Computed values

(11-20)-oriented LiNbO3-type LiTaO3 surface, 10.3-Å-thick slab by HSE06@PBE => calculated lowest direct bandgap 5.311 eV [expt.: bulk LiTaO3 (R3c): smallest direct gap 4.9 eV (298 K)]
(110)-oriented ordered Ge0.5Si0.5O2 surface (C222_1), 15.2-Å-thick slab by vdW-DF-cx => calculated lowest direct bandgap 3.982 eV
Bi1 Ge1 Sb1 Te4 (C2/m) by HSE06 hybrid DFT => calculated lowest direct bandgap 0.712 eV [expt.: Bi1 Ge1 Sb1 Te4 (trigonal, R-3m): band gap 0.2 eV]
rucklidgeite (PbBi2Te4) (R-3m) by HSEsol => calculated lowest direct bandgap 0.904 eV